Q: What does PET-OMat-S+D3(BJ) (machine-learned potential) give for MgSn2O3 in P21/m (+1.2% [010] uniaxial strain)?
A: The volume is 17 Å³/atom.

Q: What does SevenNet-l3i5 (machine-learned potential) give for Cs2LiGaCl6 in P4/mmm?
A: The volume is 29 Å³/atom.

Q: What does r2SCAN give for BaAl2TiO6 in P4/mmm?
A: The volume is 10 Å³/atom.

Q: What does PBE give for ordered W0.5Mo0.5Si2 in C2/m (+1.5% (001) biaxial strain)?
A: The volume is 14 Å³/atom.